Computed values

Q: What does r2SCAN meta-GGA give for Ba<sub>2</sub>HfZrP<sub>4</sub> [P2/m]?
A: The ΔH<sub>f</sub> is -1.34 eV/atom.

Q: What does HSE06 hybrid DFT give for Sr2Fe2OS2F2 [I4/mmm]?
A: The ΔH<sub>f</sub> is -2.42 eV/atom.

Q: What does rVV10 give for SiGeO<sub>4</sub> [I4<sub>1</sub>/a]?
A: The ΔH<sub>f</sub> is -2.11 eV/atom.

Q: What does DFT (PBEsol) give for Cd<sub>2</sub>HgZnS<sub>4</sub> [P-4m2]?
A: The ΔH<sub>f</sub> is -0.54 eV/atom.

Task: estimate the LAK result for Nb<sub>6</sub>VPt [Pm-3].
Answer: ΔH<sub>f</sub> -0.26 eV/atom

Q: What does SevenNet-l3i5 (machine-learned potential) give for La4C3 [I-43d]?
A: The ΔH<sub>f</sub> is 0.03 eV/atom.

Q: What does DFT-LDA give for TaMoNiAl [F-43m]?
A: The ΔH<sub>f</sub> is -0.15 eV/atom.

Q: What does SCAN+rVV10 give for HfZr<sub>2</sub>S<sub>6</sub> [C2/m]?
A: The ΔH<sub>f</sub> is -1.79 eV/atom.

Task: estimate the mBEEF result for Cs<sub>2</sub>BiF<sub>6</sub> [P-3m1].
Answer: ΔH<sub>f</sub> -2.64 eV/atom

Task: estimate the r2SCAN meta-GGA result for Mg<sub>4</sub>ZnSe<sub>5</sub> [I4/m].
Answer: ΔH<sub>f</sub> -1.27 eV/atom

Task: estimate the HSE06 hybrid DFT result for C<sub>3</sub>Si<sub>7</sub> [R3m] (remark: doubtful: this method may have relaxed the cell to another structure than the given one).
Answer: ΔH<sub>f</sub> 0.34 eV/atom

Task: estimate the optB86b-vdW result for Mg<sub>5</sub>InAl [P4/mmm].
Answer: ΔH<sub>f</sub> 0.03 eV/atom